Crystal & Space group & System & Theory & Remark & Result \\
\hline
B6PAs3Sb2 & P3m1 & Se substituting for As (site 1 of 3), 1 in 12 & r2SCAN & - & theoretical gap between filled and empty levels 0.000 eV \\
trigonal SnPt$_{2}$S$_{2}$Se$_{4}$ & P3m1, #156 & point defect $\mathrm{V_{Se}}^{0}$ (site 2 of 4), 36-atom cell & HSE06+D3(BJ) & - & theoretical gap between filled and empty levels 0.180 eV \\
trigonal Sn$_{5}$Ge$_{5}$Si$_{2}$ & P3m1, #156 & point defect $\mathrm{As_{Ge}}$ (site 1 of 5), 1 in 15 & TM & - & theoretical gap between filled and empty levels 0.000 eV \\
Sn3Si13 & Cm & - & LDA & - & theoretical gap between filled and empty levels 0.117 eV \\
monoclinic Sb$_{2}$AsS$_{2}$ & C2/m, #12 & - & SOGGA & - & theoretical gap between filled and empty levels 0.093 eV \\
trigonal potassium silver osmium chloride KAgOsCl$_{6}$ & P312, #149 & - & HSEsol & - & theoretical gap between filled and empty levels 1.641 eV; largest spin moment on one atom 1.592 μB \\
IrAsTe & Pmn21 & neutral Ir vacancy, 24-atom cell & HSE06 & - & theoretical gap between filled and empty levels 0.000 eV \\
monoclinic Pb$_{5}$S$_{2}$SeTe$_{2}$ & C2/m, #12 & point defect $\mathrm{V_{Te}}^{0}$, 30-atom cell & M06-2X & - & theoretical gap between filled and empty levels 2.425 eV \\
hexagonal potassium gold telluride KAuTe & P6$_{3}$/mmc, #194 & point defect $\mathrm{Sb_{Te}}$, 1 in 8 & HSE06 & - & theoretical gap between filled and empty levels 0.000 eV \\
beta-InSe & P6$_{3}$/mmc, #194 & point defect $\mathrm{Zr_{In}}$, 1 in 16 & HSE06+D3(BJ) & - & theoretical gap between filled and empty levels 0.000 eV \\
orthorhombic lanthanum selenide LaSe$_{2}$ & Pma2, #28 & point defect $\mathrm{Sb_{Se}}$ (site 4 of 4), 1 in 16 & HSE06 & - & theoretical gap between filled and empty levels 0.000 eV \\
trigonal W$_{2}$Mo$_{2}$S$_{3}$Te$_{5}$ & P3m1, #156 & point defect $\mathrm{Nb_{W}}$ (next to 6 Te), 25% Nb & LDA & - & theoretical gap between filled and empty levels 0.000 eV \\
BaCu2O2 & I41/amd & Hf substituting for Cu, 1 in 12 & vdW-DF2 & - & theoretical gap between filled and empty levels 0.000 eV \\
orthorhombic magnesium cobalt fluoride MgCoF$_{4}$ & Cmmm, #65 & point defect $\mathrm{O_{F}}$ (next to 1 Co and 2 Mg), under +1% of biaxial strain in the (001) plane ({001} on the underlying tetragonal axes), 12.5% O & HSE06 & - & theoretical gap between filled and empty levels 2.795 eV; net spin moment of the cell 7 μB \\
stannite Cu$_{2}$CdSiTe$_{4}$ & - & point defect $\mathrm{Br_{Te}}$, 1 in 16 & LDA & doubtful: the moment doesn't fit the electron count, so bands are partly filled on this k-mesh & theoretical gap between filled and empty levels 0.000 eV \\
Pb7SnS8 & P4/mmm & neutral S-on-Pb antisite (site 4 of 4), 32-atom cell & LDA & - & theoretical gap between filled and empty levels 0.000 eV \\
Ga3AlAsSb3 & P1 & neutral Sb vacancy (site 2 of 3), 32-atom cell & BEEF-vdW & - & theoretical gap between filled and empty levels 0.000 eV \\
BaAg2SiSe2Te2 & Fmm2 & - & LDA & - & theoretical gap between filled and empty levels 0.132 eV \\
tetragonal magnesium cadmium zinc oxide Mg$_{2}$CdZnO$_{4}$ & P$\bar{4}$m2, #115 & point defect $\mathrm{Ag_{Zn}}$, 1 in 8 & HSE06 & - & theoretical gap between filled and empty levels 1.404 eV; net spin moment of the cell 1 μB; largest spin moment on one atom 0.394 μB \\
monoclinic HfZrSe$_{3}$Te & Pm, #6 & - & N12-SX & - & theoretical gap between filled and empty levels 0.055 eV \\
Mg2TeCl2 & R-3m & Bi substituting for Te, 1 in 7 & HSE06+D3(BJ) & - & theoretical gap between filled and empty levels 0.000 eV \\
Ga4PAsSb2 & Pmm2 & neutral Ga-on-P antisite, 32-atom cell & vdW-DF2 & - & theoretical gap between filled and empty levels 0.000 eV \\
tetragonal AgInSe$_{2}$ & - & point defect $\mathrm{Tl_{In}}$, 1 in 8 & LDA & - & theoretical gap between filled and empty levels 0.153 eV \\
monoclinic Sn$_{5}$Si$_{3}$Ge$_{8}$ & Pm, #6 & point defect $\mathrm{P_{Ge}}$ (site 2 of 8), 6.25% P & optB88-vdW & - & theoretical gap between filled and empty levels 0.000 eV \\